First-principles data

[rSCAN] GeSi2N4 (Imma), neutral H_{i}, 28-atom simulation cell: computed maximum bandgap in the neighbourhood of the Fermi energy = 2.393 eV, computed energy gap between occupied and unoccupied states = 0.000 eV
[r2SCAN+D3(BJ)-ATM] GaAl7 (R-3m), (11-20) face, film thickness 4.1 Å: workfunction = 4.25 eV
[PBE] SnGe (F-43m): lattice parameter a = 6.215 angstrom, calculated density = 5.295 g/cm3, average nearest-neighbor distance ⟨dNN⟩ = 2.691 angstrom, closest contact distance among atoms other than hydrogen = 2.691 angstrom
[PBEsol] YNbO4 (P2/c), Pb_{Y}, 1-in-4 replacement: energy of substitution = 7.90 eV